- the aqueous cleavage of the B-O bond of [B(OH)2F-OSiH3]⁻ (a cluster model of borosilicate glass) by water, 3 further explicit waters, in pure water, dissociative path: ωB97M-V/C-PCM//B3LYP-D4 (remark: this method missed its lab check; the change with temperature is unreliable) log10 of the Eyring rate per bond in s⁻¹ (80 °C, in pure water) 3.5, log10 of the Eyring rate per bond in s⁻¹ (160 °C, in pure water) 3.8
- gaseous RhCl(OH), name: chloro(hydroxo)rhodium: PBE0-D3(BJ)//ωB97X-D3(BJ) (remark: the doublet is spin-contaminated, so the true gap may differ much) electronic energy of the doublet relative to the quartet 0.30 eV
- O at an interstitial site in amorphous Ga-Zn oxide (Ga:Zn = 5:1 at. ratio), at a site where it rests at charge 0 as a peroxide ion, with O bonded to Ga at 1.84 Å, and O bonded to Ga at 1.87 Å, Ga at 1.93 Å: HSE06 (relaxed in HSE06) (remark: a learned potential made the glass; not checked against measurements, and a related check on crystals missed; one site in one model; a lower form of another sort isn't counted) effective correlation energy U -0.75 eV
- hydroxylated monoclinic ZrO$_{2}$($\bar{1}$11) surface (4.5 bridging OH/nm²), C atom (bonded to 2 O and C) of intact adsorbed acetic acid, surface concentration Γ = 0.75 nm⁻²: HSE06 ΔSCF on r2SCAN+rVV10 geometries (remark: its lab check passed, but had no case like this; at best metastable, as a reacted form is lower; a bond of the surface opens; less sure, as electrons probably drifted into a level that the hole pulls down) core-level C 1s binding energy (from the vacuum level of the adsorbate-free surface, calibrated to one measured line) 294.08 eV
- quartz (SiO$_{2}$) [P3$_{2}$21, #154], substitutional C on the O site, q = -1, point group C1: RPBE at r2SCAN's lattice mean distance from C to 2 Si neighbours (for the defect's C) 1.759 Å
- LuNiSn [Pnma, #62], crystal structure from r2SCAN, cell edges b, a, c in order of increasing length: LAK mean Fermi velocity 5.35 ×10⁵ m/s
- uncovered (111) face of iridium, C atom (bonded to 3 H and C) of intact adsorbed EtCOOH, surface concentration Γ = 0.98 nm⁻²: r2SCAN+rVV10 bond length C-H 1.09 Å, bond length C-C 1.52 Å, height above the adsorbate-free surface's top heavy atom 4.6 Å
- beta-Si$_{3}$N$_{4}$, Ti-Mg pair ($\mathrm{Ti_{Si}}$–$\mathrm{Mg_{Si}}$), q = -2, point group C1: DFT-r2SCAN mean distance from Mg to 4 N neighbours (for the defect's Mg) 1.944 Å, net spin moment 0 μB
- neutral Be atom interacting with a neutral V atom in vacuum, collision: head-on, energy: CM frame, electronic state: lowest found: scalar-relativistic r2SCAN (remark: not checked against measurements) distance of closest approach (at 300 eV) 0.4608 Å, distance of closest approach (at 1000 eV) 0.2851 Å, distance of closest approach (at 3000 eV) 0.1658 Å
- oxygen at the commensurate interface between Cu(111) and the Ta-terminated (0001) surface of trigonal Ta$_{2}$N, 0.72 nm² of interface per solute atom, surface cell ratio 13:9, relative rotation 13.9°, residual Ta$_{2}$N strain -1.2% / -1.2%: DFT-PBEsol (remark: not checked against measurements; an idealized interface, with no sites tried inside the Ta2N) segregation energy from an interstitial site in bulk Cu (negative if bound) (most stable site) -2.49 eV
- OH-terminated amorphous InGaZnO$_{4}$ (6.9 OH nm⁻²), surface In atom (bonded to 4 O, and to F of the adsorbate; 1.4 Å below the adsorbate-free surface's top heavy atom) beside intact adsorbed SiF4, surface concentration Γ = 0.86 nm⁻²: r2SCAN ΔSCF on r2SCAN+rVV10 geometries (remark: its lab check passed, but had no case like this; one small patch, and a learned potential made the glass; the surface is metastable, as it has a lower form; a bond of the surface opens) core-level In 3d5/2 binding-energy shift (relative to the substrate's own line) 1.12 eV, initial-state part of the In 3d5/2 shift (relative to the substrate's own line) 0.76 eV, final-state (screening) part of the In 3d5/2 shift (relative to the substrate's own line) 0.36 eV
- gas-phase dissociative ionization e⁻ + Ge(OH)(dmamp) → Ge(OH)⁺ + dmamp + 2 e⁻, dmamp: 1-dimethylamino-2-methyl-2-propoxo: PBE0-D3(BJ)//ωB97X-D3(BJ) (remark: not checked against measurements) thermochemical threshold energy at 0 K 11.18 eV
- wurtzite Al$_{0.67}$Sc$_{0.33}$N containing 4.17 at.% boron relative to total cations, 0 GPa, Al$_{30}$Sc$_{16}$B$_{2}$N$_{48}$ quasirandom supercell, single configuration: r2SCAN+rVV10 (remark: not checked against measurements) lattice constant a 3.264 Å, lattice constant c 4.919 Å
- S-phase Al$_{2}$CuMg, relaxed using the r2SCAN functional, a the shortest axis and b the longest: HSE06 + Boltzmann transport with a constant mean free path (remark: the same calculation in r2SCAN missed its lab check) ordinary weak-field Hall coefficient at 295 K (negative if electron-like) (field along a) 2.58 ×10⁻¹⁰ m³/C, ordinary weak-field Hall coefficient at 295 K (negative if electron-like) (field along b) 3.38 ×10⁻¹⁰ m³/C, ordinary weak-field Hall coefficient at 295 K (negative if electron-like) (field along c) 2.75 ×10⁻¹⁰ m³/C, ordinary weak-field Hall coefficient at 295 K (negative if electron-like) (averaged over directions) 2.90 ×10⁻¹⁰ m³/C
- the aqueous conversion of [Ce(HSO4)(H2O)7]²⁺ (square antiprismatic, doublet, ligand bound by 1 sulfuryl O, protonated at sulfuryl O) to [Ce(HSO4)(H2O)8]²⁺ (capped square antiprismatic, doublet, ligand bound by 1 sulfuryl O, protonated at sulfuryl O), balanced by liquid water; ligand, in any protonation state: sulfate: ωB97M-V/SMD//B3LYP-D4 with 12 explicit outer waters and a learned potential's vibrations (remark: not checked against measurements; unsure by about 10 kJ/mol) standard Gibbs energy change at 25 °C 0.0 kJ/mol
- Si(100)-(2×1) slab with one OH at the same end of every dimer in a row and one H at the opposite end, surface Si atom (bonded to O and 2 Si, and to O of the adsorbate; 1.4 Å below the adsorbate-free surface's top heavy atom) beside reacted acetylacetone (enol) (inserted into a surface Si-Si bond), surface concentration Γ = 0.85 nm⁻²: r2SCAN+rVV10 (remark: other products may be lower) bond length Si-O 1.65 Å, shortest bond length Si-Si 2.35 Å, longest bond length Si-Si 2.36 Å, bond length Si-O (to the adsorbate) 1.65 Å
- MoCp(CO)2 adsorbed on Mo(111): rev-vdW-DF2 (remark: this method missed its lab check) formation energy (against Mo(s), CH4(g), H2O(g) and H2(g)) 5.39 eV
- the gas-phase dissociative electron attachment e⁻ + Si(GeH3)F3 → SiF3 + GeH3⁻: PBE0-D3(BJ)//ωB97X-D3(BJ) (remark: not checked against measurements) thermochemical threshold energy at 0 K 1.73 eV
- gas-phase ligand-exchange reaction ZnCl$_{2}$ + Si$_{2}$H$_{6}$ → ZnHCl + SiH$_{3}$SiH$_{2}$Cl: transition-state theory with Eckart tunneling on ωB97M-V//ωB97X-D3(BJ) (remark: not checked against measurements) log10 of the reaction probability per collision (100 °C, high-pressure limit) -17.0, log10 of the reaction probability per collision (200 °C, high-pressure limit) -14.3, log10 of the reaction probability per collision (300 °C, high-pressure limit) -12.5, log10 of the reaction probability per collision (400 °C, high-pressure limit) -11.2
- m-HfO$_{2}$, substitutional Cu on the Hf site, M$_{tot}$ = 1 μ_B at q = 0, M$_{tot}$ = 2 μ_B at q = -1, metastable state at q = 0: HISS + one-dimensional multiphonon theory with HSE06 coupling (remark: the same atoms are lower as another defect; may be a broken-symmetry spin state; the spin is unsure; the host also self-traps holes; other routes probably dominate; such values missed their lab check badly, and real capture can be far faster) direct multiphonon capture cross-section at 300 K (hole capture at charge -1) 2.8e-15 cm²
- a single Cu adatom on Ru(0001): RPBE (remark: the same calculation in r2SCAN+rVV10 missed its lab check on metal adatoms) adsorption energy from the free atom (negative if bound) -2.788 eV
- regular Si-Si bond with added H near the interface of SiO2 on Si(001), 0.2 Å into the a-SiO$_{2}$ from interface 2: TASK (remark: one site in one model; a metastable level in HSE06; the passivant doesn't stay bonded at the defect; the defect moves or rebonds away from this site; the same calculation in HSE06 missed its lab check) transition level above valence band of Si (+1/0) 0.54 eV, transition level above valence band of Si (0/-1) 0.58 eV
- gas-phase elimination of an atomic chlorine anion from (SiCl$_{3}$)$_{2}$O⁻ to leave SiCl$_{3}$OSiCl$_{2}$, parent molecule: hexachlorodisiloxane: ωB97M-V//ωB97X-D3(BJ) (remark: not checked against measurements) dissociation energy at 0 K 2.04 eV
- InGaZnO4 (R3m) with W on 25% of the Ga sites (3.1×10²¹ cm⁻³), crystal with Ga and Zn in separate layers, periodic array of neutral dopants, at the undoped r2SCAN lattice, site symmetry m, no spin-orbit coupling: LAK on r2SCAN geometries (remark: not checked against measurements; another form is close in energy, and other methods may prefer it; its carriers are neither clearly free nor bound; the conduction band edge is ill-defined) shift on doping of the lowest level into which the conduction band edge splits (majority spin) -0.341 eV, spectral weight of the lowest level into which the conduction band edge splits (majority spin) 69 %, shift on doping of the second-lowest level into which the conduction band edge splits (majority spin) 0.838 eV, spectral weight of the second-lowest level into which the conduction band edge splits (majority spin) 14 %, shift on doping of the third-lowest level into which the conduction band edge splits (majority spin) 1.175 eV, spectral weight of the third-lowest level into which the conduction band edge splits (majority spin) 11 %